First-principles data

compound; system; functional; remark; result
GeH4 adsorbed on Si(100)-(2×1), with one H on each dimer atom; coverage 0.85 per nm², intact; r2SCAN+rVV10; -; "net Bader charge of the adsorbate 0.00 e; E_vac(after adsorption) − E_vac(before adsorption) -0.02 eV"
W solute at the bcc Mo Σ13 (431)[-111] STGB; taking the place of molybdenum atoms, 0.99 solute atoms per square nanometre; LAK + Landauer transport; "the same calculation in r2SCAN missed its lab check on pure metals' clean boundaries; the solute hardly binds there; the solute's site lies off the boundary plane; may not be converged"; "solute-induced increase in specific grain boundary resistance -0.004 fΩ m²; RA product 0.859 fΩ m²; average probability of electron reflection 49.5 %; conductance per area from the Landauer formula 0.5758 ×10¹⁵ S/m²"
RhCl(PF3)2* → RhCl(PF3)* + PF3* on Rh(111) precovered with 6.4 Cl atoms/nm²; periodic surface cell of 1.57 square nanometres; harmonic transition-state theory on rev-vdW-DF2; "this method missed its lab check on clean surfaces' barriers; the saddle has no imaginary mode on a rigid slab; the saddle is mainly another motion than the bond's breaking; may be too fast, as any rise to the separated fragments isn't counted"; "log10(k_f/s⁻¹) at 200 °C -0.2; log10(k_f/s⁻¹) at 300 °C 2.1; log10(k_f/s⁻¹) at 400 °C 3.8"
cyclo[C(CC)CHCHCCHCH]_ad + O_ad → cyclo[C(CC)CCHCCHCH]_ad + OH_ad on the (10-11) surface of Ru; -; optB88-vdW//rev-vdW-DF2; the same calculation in rev-vdW-DF2 missed its lab check; activation barrier from reactants adsorbed at infinite separation 1.89 eV